Simulation summary

According to PBEsol on HSE06 geometries, the point defect Co_Ti in anatase (O2Ti) (charge -1, spin 2, about Cs symmetry, nucleus: O with 1 Co at 1.88 Å and 2 Ti at 1.92 to 1.97 Å, 1.88 Å from the atom with the most spin) has a ¹⁷O isotropic hyperfine coupling constant of -18.0 MHz, an anisotropic ¹⁷O hyperfine coupling constant b (A∥ = a + 2b) of -2.56 MHz, a ¹⁷O nuclear quadrupole coupling e²Qq/h of -1.96 MHz and a spin density integrated over the atom's Voronoi cell of 0.213 electrons.
At the DD-PBE0 on HSE06 geometries level, Pt on Al's site in alpha-Al2O3 in R-3c (charge +2, spin 1/2, about C1 symmetry, nucleus: O with 4 Al at 1.84 to 2.05 Å, 3.46 Å from the atom with the most spin) shows a ¹⁷O isotropic hyperfine coupling constant of -4.41 MHz, an anisotropic ¹⁷O hyperfine coupling constant b (A∥ = a + 2b) of -5.45 MHz, a ¹⁷O nuclear quadrupole coupling e²Qq/h of 2.49 MHz and a spin density integrated over the atom's Voronoi cell of 0.029 electrons.